Compound & Space group & Theory & Result \\
\hline
Ni2Si & P-62m & MS2 & density of states within about 0.2 eV of the Fermi energy 0.374 states/eV per atom \\
Zn$_4$S$_2$SeTe & I-42m, #121 & r²SCAN+rVV10 & volume per atom 22.1 Å³/atom \\
Cs$_2$PbF$_2$Cl$_2$ & I4/mmm, #139 & GGA-PBEsol & bulk modulus B$_0$ 24 GPa \\
Sc$_3$Se$_2$P$_2$ & C2/m, #12 & r²SCAN & formation energy from the elements -1.57 eV per atom \\